First-principles data

When Li2SrSnTe4 (I-42m, #121) is calculated with r2SCAN+D3(BJ)-ATM, the effective mass of electrons is 0.32 mₑ.
When GeNbSi2C3Sn (Cm, #8) is calculated with r2SCAN+SOC, the formation energy from the elements is 0.33 eV/atom.
When rocksalt MgSe (+3.6% uniaxial strain along [001]) is calculated with DFT (LDA), the lowest Γ-point phonon frequency excluding acoustic modes (imaginary reported as negative) is 119.5 1/cm, the average electronic part of the relative permittivity is 6.723, the directionally averaged long-wavelength refractive index is 2.593 and the birefringence Δn (n_e − n_o) is 0.027. In experiments on unstrained MgSe (halite type, Fm-3m), the refractive index is 2.48 (at 589 nm). In experiments on unstrained MgSe (rock salt, Fm-3m), the electronic permittivity is 5.9.
We ran MACE-MPA-0 (machine-learned potential) on BaMgCdSb2 (F222) and found that its average volume per atom is 31.8 A^3/atom.
We ran LAK on KNa2SbO4 (I-42m, #121) and found that its average volume per atom is 16.1 A^3/atom.
When MoSi5C6 (P3m1, #156) is calculated with MACE-MPA-0 (machine-learned potential), the formation energy from the elements is -0.14 eV/atom.
When Lu2PdAg (P4/mmm, #123) (+1.5% uniaxial strain along [110]) is calculated with WC (remark: doubtful), the DOS within ~0.2 eV of E_F is 0.570 states/eV per atom and the average Fermi velocity is 6.531 10⁵ m/s.
When hcp Ag (+2% biaxial strain in the (11-20) plane) is calculated with PET-OMat-S (machine-learned potential), the lowest Γ-point phonon frequency excluding acoustic modes (imaginary reported as negative) is 57.01 1/cm.
When Mg2Ge2PBi2As (C2) is calculated with rev-vdW-DF2 (remark: doubtful: it includes the strain energy of another functional's geometry), the excess enthalpy over a mechanical mixture of C2 Mg2Ge2PAs3 and C2 Mg2Ge2PBi3 is 29.22 meV/atom.
We ran DFT-PBEsol on HgGa2PbBr4 (C2/m, #12) and found that its speed of sound (shear waves, polycrystal) is 1.138 km s⁻¹ and its Debye temperature (elastic) is 123.7 K.
When Ca3PtAl3Sn2 (P-62m) is calculated with DFT-HSE06, the theoretical band gap is 0.00 eV.
We ran optB88-vdW on BaInSi2Ge (Imm2, #44) and found that its theoretical band gap is 0.00 eV.
We ran DFT-r2SCAN on MgSO4 (I-4) and found that its lowest Γ-point phonon frequency excluding acoustic modes (imaginary reported as negative) is 89.14 1/cm.
When ZrTaSnS6 (P3m1, #156) (on the lattice of ZrTaSnSe6) is calculated with HSE06+D3(BJ), the DOS within ~0.2 eV of E_F is 0.230 states/eV per atom.
When fcc Zn is calculated with SCAN, the DOS within ~0.2 eV of E_F is 0.282 states/eV per atom and the average Fermi velocity is 14.63 10⁵ m/s.
We ran DFT-PBEsol on RbCa3ZnPAs2 (Pmm2, #25) and found that its formation energy from the elements is -0.72 eV/atom.